DFT results

At the HSE06 hybrid DFT level, GaIn2P2Sb(11-20) surface (P3m1) (4.3 Å film) shows an electron affinity of 3.44 eV.
At the HSE06+D3(BJ) level, Cd3ZnSe2STe (Pm) shows a calculated bandgap energy of 1.31 eV.
At the EAM (force field) level, PdAgAu2(11-20) surface (P-6m2) (7.2 Å film) shows a surface energy of 1.27 J m-2.
At the optB86b-vdW level, CuAgCo (P3m1) (remark: not the ground state; doubtful: it includes the strain energy of another functional's geometry) shows an E_form of 0.29 eV per atom.
At the MACE-MPA-0 (machine-learned potential) level, TaAlO4 (C2/c) (remark: doubtful) shows an E_form of -3.04 eV per atom.
At the MACE-MPA-0+D3(BJ) (machine-learned potential) level, Ga2AlLuO6 (Cm) shows an aggregate shear-wave velocity VS of 3.042 km/s and a Debye temperature derived from elastic moduli of 451.3 K.
At the DFT (PBE) level, the (100) surface of D023-ZrGa3 (I4/mmm) (8.0 Å film) shows an avg. NN distance rNN of 2.727 Å, a film thickness measured between the outermost atomic centers of 6.275 Å and a separation of the closest pair of atoms of 2.580 Å.
According to PBE+D3(BJ), neutral interstitial Si (Si_{i}) in GeSiO4 (P21) (24-atom cell) has a calculated max. energy gap near EF of 2.266 eV and a calculated HOMO-LUMO energy gap ΔEHL of 1.632 eV.